Calculations on an O atom (bonded to 3 In and 1 Zn; 2.44 Å from the defect) at an O vacancy (charge +2; the missing O was bonded to 3 In and 1 Zn; nearest metals In at 2.0 Å, Zn at 2.2 Å, In at 2.2 Å, In at 2.9 Å and Zn at 3.1 Å) in amorphous InGaZnO_x (In/Ga/Zn molar ratio 10/1/1) with LAK on r²SCAN geometries (remark: such values missed their lab check; a learned potential made the glass; includes a lasting rearrangement of the glass) yield a ¹⁷O quadrupolar coupling constant C_Q of -2.35 MHz.

With HSE06, we obtain for the La_Hf-H_i complex in hafnium silicate (HfSiO4) (space group I41/amd) (lowest-energy configuration for each charge state) (remark: the supercell may bias an open shell's anisotropy; not checked against measurements) a defect level E(+1/0) − E_v, hydrostatic strain with ΔV/V₀ = -1.5% of 0.276 eV, a defect level E(+1/0) − E_v, hydrostatic strain with ΔV/V₀ = +1.5% of 0.255 eV, a thermodynamic transition level ε(+1/0) relative to the valence band maximum under -2% biaxial strain in the (001) plane of 0.472 eV, a thermodynamic transition level (+1/0) relative to the valence band maximum, uniaxial stress along [100] giving -1% strain, energetically preferred orientation of 0.310 eV and a thermodynamic transition level (+1/0) relative to the valence band maximum, uniaxial stress along [100] giving +1% strain, energetically preferred orientation of 0.216 eV.

Calculations on O at an interstitial site in amorphous Ga-Zn oxide (Ga:Zn = 1:2 at. ratio) (Fermi level at the conduction band edge, relative to ½O2) with HSE06 (relaxed in HSE06) (remark: a learned potential made the glass; not checked against measurements, and a related check on crystals missed) yield a std. dev. of formation energy over sites, q = 0 of 0.28 eV, a std. dev. of formation energy over sites, q = -1 of 0.28 eV and a std. dev. of formation energy over sites, q = -2 of 0.26 eV.

With HSE06, we obtain for Si3≡C• + SH near the polar-face SiO2/4H-SiC interface (4H-SiC(000-1) C-face/SiO2, interface no. 2, 1.0 Å on the semiconductor side) (remark: one site in one model; its depth differs with its charge) a M_tot (spin) for charge state +1 of 1 Bohr magnetons and a largest Hirshfeld atomic magnetic moment, on S, in charge state +1 of 0.41 Bohr magnetons.

With PBEsol, we obtain for a random distribution of interstitial oxygen in Mo3Al (space group Pm-3n) (concentration of 3.1 per 100 host sites) a smallest nearest-neighbour separation between oxygen atoms of 2.35 Å, a closest O···Al contact of 1.72 Å, a closest O···Mo contact of 1.96 Å, a smallest nearest-neighbour separation between aluminum atoms of 3.97 Å, a closest Al···Mo contact of 2.53 Å and a smallest nearest-neighbour separation between molybdenum atoms of 2.36 Å.

With ωB97M-V//ωB97X-D3(BJ), we obtain for gaseous Cr(CO)(NO) (name: carbonyl(nitrosyl)chromium) (remark: not checked against measurements; spin-contaminated) an ionization energy (adiabatic) of 6.97 eV.

Calculations on the reaction Ni(tmeda)Cl2(g) + 3 Al(CH3)3(g) → NiAl(s) + 2 Al(CH3)2Cl(g) + tmeda(g) + 5 CH3(g) (tmeda: tetramethylethylenediamine) with CCSD(T) with measured sublimation enthalpies and rev-vdW-DF2's formation energy of the solid yield a Δ_rH(298 K) of 6.19 eV.

Calculations on an Ir atom dissolved interstitially in amorphous Si2N2O (charge state 0, averaged over cells) with PBEsol on r²SCAN geometries (remark: not checked against measurements; a learned potential made the glass; the guest binds to a flaw of the glass in some cells) yield a migration barrier over 10 Å from the lowest-energy site of 3.56 eV.

Calculations on the band of the bend of OH bonded to two Hf (mixed with the bend of OH bonded to Hf and Mo; the 3rd highest in wavenumber of 4 such; one mode per cell) at the reacting site after the step O-H* + MoO2Cl2 → O-MoO2Cl* + HCl on amorphous HfO2 with 6.7 OH per nm² (1.2 nm² cell) with r²SCAN+rVV10 (remark: such values missed their lab check in r2SCAN+rVV10; one small patch, and a learned potential made the glass; the product may have lower forms) yield an ω_harm of 711 cm^-1 and a harmonic frequency with H replaced by D of 528 cm^-1.

With HSE06 + one-dimensional multiphonon theory, we obtain for Os_Ga in cubic gallium phosphide (total magnetization (μB): 0 for q = +1, 1 for q = 0) (remark: other routes probably dominate; such values missed their lab check badly, and real capture can be far faster) a direct MPE hole capture cross section at 300 K (initial charge 0) of 5.9e-24 cm², a direct MPE hole capture cross section at 450 K (initial charge 0) of 4.2e-22 cm², a C_p (300 K, direct multiphonon capture, defect charge q = 0 before capture) of 8.4e-17 cm³/s and a local Arrhenius activation energy of the cross-section for capturing a hole at charge 0, near 300 K of 0.26 eV.

Calculations on an O atom (neighbours Ga at 1.91 Å (which has 5 O), Zn at 1.97 Å (4 O), Ga at 1.98 Å (4 O), In at 2.23 Å (6 O); 2.34 Å from the defect) at an O vacancy (charge 0; the missing O was bonded to 1 In, 2 Ga and 1 Zn; nearest metals In at 1.6 Å, Ga at 1.6 Å, Ga at 2.7 Å, Zn at 3.1 Å and Ga at 3.2 Å) in amorphous InGaZnO_x (In/Ga/Zn molar ratio 3/2/1) (broadened by 1 eV, energy scale aligned to the experimental peak of ZnO) with r²SCAN with half a core hole (remark: not checked against measurements; a learned potential made the glass; the structure isn't a minimum in HSE06) yield a peak absorption cross section at the oxygen K edge (1st peak out of 2) of 1.28 Mb and a cross section at the 2nd of 2 maxima in the O K-edge NEXAFS of 1.03 Mb.

Calculations on the short-circuited Ru(0001)/Pca2_1-Hf0.5Zr0.5O2(111)/Ru(0001) heterostructure (6 cation planes thick, ordered alloy, hcp Ru strained to fit the film, abrupt single-domain model, polarization counted from cubic fluorite, with Zr in place of all the outermost cations at its top interface, at the top electrode) with r²SCAN+rVV10 (remark: this method missed its lab check; includes any change in the interface's bonding) yield a ΔΦ_B for electrons (P away from electrode − P toward electrode) of -0.28 eV and an effective screening length λ of -0.034 Å.

With rev-vdW-DF2, we obtain for an ordered monolayer of the sulfonic acid C12H26O3S (R-SO3H → RSO3* + H*, R = dodecyl, H* on a surface anion) on rutile TiO2, clean (110) surface (2.61 molecules per square nanometre, with 1 in the computational cell) (remark: this kind of calculation missed its lab check; sensitive to the slab's thickness) an adlayer thickness from the outermost atom of the uncoated surface to that of the adsorbates, disregarding hydrogen of 9.2 Å.

With r²SCAN+rVV10, we obtain for the band of the bend of CH bonded to two C and Hf (mixed with the C-C stretch of CH bonded to two C and Hf; the highest in wavenumber of 7 such; 2 modes per cell) at the reacting site after the step O-H* + Hf(MeCp)2Me(OMe) → O-Hf(MeCp)Me(OMe)* + MeCpH on α-cristobalite SiO2(101) with a single-silanol density of 4.9 nm⁻² (cell area 1.6 nm²) (remark: such values missed their lab check in r2SCAN+rVV10; the product may have lower forms) a position of the band's lowest-lying mode in the harmonic approximation of 1422 cm^-1 and a harmonic wave number of the uppermost mode in the band of 1435 cm^-1.

Calculations on a surface Ni atom (bonded to 4 Si, and to Cl of the adsorbate; 0.1 Å above the adsorbate-free surface's top heavy atom; one of 2 alike) beside intact adsorbed PCl3 on bare (010) surface of NiSi (space group Pnma, b < a and b < c) (θ = 0.89 nm⁻²) with r²SCAN ΔSCF on r²SCAN+rVV10 geometries (remark: its lab check passed, but had no case like this; the thin slab distorts; the surface is metastable, as it has a lower form; at best metastable, as a reacted form is lower) yield a ΔBE(Ni 2p3/2) vs. the substrate peak of -0.79 eV, a Ni 2p3/2 core-level shift excluding final-state screening, relative to the same line of the substrate of -0.75 eV and a relaxation contribution to the Ni 2p3/2 chemical shift with respect to the substrate peak of -0.04 eV.

With r²SCAN molecular dynamics, we obtain for the recoil ejection of NH3 from the surface of NH2/NH-covered β-Si3N4(0001) (6.0/6.0 per nm²) after addition of HF at 1.3 per nm² (NH3 launched outward along the normal with 0.4487 eV, all its atoms at one velocity, no covalent anchoring, N sitting 0.64 Å lower than the highest atom, cell area 1.50 nm², 0 K, one run) (remark: may be off, as the trajectory didn't conserve energy well) a sum of the sphere-projected local magnetic moments on the NH3 at 23.8 fs of 0.00 Bohr magnetons, a sum of the sphere-projected local magnetic moments on the NH3 at 49.3 fs of 0.00 Bohr magnetons and a sum of the sphere-projected local magnetic moments on the NH3 at 79.3 fs of 0.00 Bohr magnetons.

With r2SCAN, we obtain for an amorphous Al2O3/bixbyite In2O3(001) heterostructure containing a near-interface N_O center with extra H (in bixbyite In2O3, 2.5 Å from interface 1) (remark: one site in one model; includes a wider rearrangement of the stack; an unsure charge correction; the passivant doesn't stay bonded at the defect; its depth differs with its charge; not checked against measurements) a defect passivation energy for atom exchange with H2 molecules at a mid-gap Fermi level in bixbyite-type In2O3 (negative when exothermic) of -1.45 eV.

Calculations on the Ga_Al-V_O complex in alpha-aluminum oxide (space group R-3c) (charge +1, spin 1/2, about C1 symmetry, nucleus: O with 3 Al at 1.83 to 1.98 Å and 1 Ga at 2.05 Å, 2.05 Å from the atom with the most spin) with r²SCAN on HSE06 geometries (remark: this charge is never the stable one; in a test radical the isotropic part was over 25% off the all-electron value) yield an isotropic hyperfine interaction with the oxygen-17 nucleus of -37.8 MHz and a ¹⁷O dipolar hyperfine coupling T (A∥ = a_iso + 2T) of -8.52 MHz.

With DD-PBE0 on HSE06 geometries, we obtain for Mg on B's site next to a vacancy of N in h-BN (space group P63/mmc) (at the measured lattice, charge +1, spin 1/2, about Cs symmetry, nucleus: B with 3 N at 1.42 to 1.44 Å, 1.42 Å from the atom with the most spin, mean of 2 alike) an a_iso(¹¹B) of -11.5 MHz, a dipolar hyperfine coupling T of ¹¹B (A∥ = a_iso + 2T) of 2.51 MHz, a ¹¹B nuclear quadrupole coupling eQV_zz/h of 3.80 MHz and a spin-up minus spin-down electron count in the atom's Voronoi cell of 0.000 electrons.

With HSE06, we obtain for Ir_Ga in IGZO (InGaZnO4) (space group P2/m) (Ga and Zn ordered in rows, charge 0, spin 1, about Cs symmetry, nucleus: Zn with 4 O at 1.96 to 2.00 Å, 3.44 Å from the atom with the most spin, mean of 2 alike) a ⁶⁷Zn quadrupolar coupling constant C_Q of 5.37 MHz, an EFG asymmetry parameter η of 0.60, a spin-up minus spin-down electron count in the atom's Voronoi cell of 0.008 electrons, a PAW-sphere s spin population of the atom of 0.002 electrons, an integrated p spin density inside the atomic PAW sphere of 0.002 electrons and a d-projected spin magnetization within the atom's PAW sphere of 0.004 electrons.

With HSE06, we obtain for S_O in monoclinic gallium(III) oxide (charge +3, spin 1/2, on the O site with 3 Ga at a mean 1.91 Å, about C1 symmetry, nucleus: O with 1 S at 1.58 Å and 1 Ga at 2.02 Å, 1.58 Å from the atom with the most spin) (remark: this charge is never the stable one) an isotropic hyperfine interaction with the oxygen-17 nucleus of -19.2 MHz, a ¹⁷O dipolar hyperfine coupling T (A∥ = a_iso + 2T) of -31.0 MHz, a C_Q(¹⁷O) of -9.28 MHz, an EFG asymmetry parameter η of 0.04, a spin-up minus spin-down electron count in the atom's Voronoi cell of 0.171 electrons and a PAW-sphere s spin population of the atom of 0.003 electrons.

With r²SCAN+rVV10, we obtain for Sn_6 adsorbed on the (2×1) O/Mo(110) surface with 0.50 ML O in triply coordinated sites (most stable three-dimensional or standing geometry) a smallest Sn-Sn separation within the cluster of 2.90 Å, a shortest distance to a surface O atom of 2.32 Å, a Σq_Bader over the cluster atoms of 1.37 e, a Hirshfeld-partitioned net spin moment on the supported cluster of 0.0 Bohr magnetons and a cluster–support adhesion energy, E_adh (gas-phase cluster fixed in the adsorbed geometry as reference, positive for binding) of 10.27 eV.

Calculations on an H atom (of a hydroxyl; nearest O at 1.003 and 1.68 Å; its O has In at 2.12 Å (which has 6 O), In at 2.24 Å (4 O), In at 2.50 Å (6 O)) at interstitial H (charge -1; as a hydroxyl; nearest metals Zn at 2.4 Å, In at 2.6 Å, In at 2.9 Å, In at 3.0 Å and In at 3.0 Å) in amorphous oxide of In and Zn in the atomic ratio 5:1 with LAK on r²SCAN geometries (remark: such values missed their lab check, which had only other elements; a learned potential made the glass; the structure isn't a minimum in HSE06; it may ionize in a larger cell; metals trap two of the electrons, and in HSE06 such forms are almost never as stable as charge +1; includes a lasting rearrangement of the glass) yield a ²H QCC (C_Q) of 0.184 MHz and an EFG asymmetry parameter η of 0.05.

Calculations on V_Ga near the interface of pseudomorphic Al0.5Ga0.5N on GaN(0001) (in GaN, 4.2 Å from interface 2 (GaN (000-1), N face, against Al0.5Ga0.5N), 4 N neighbours) with HISS (remark: one site in one model; a metastable level in HSE06; the defect moves or rebonds away from this site; the same calculation in HSE06 missed its lab check) yield a +3/+2 CTL relative to the GaN VBM of 1.41 eV.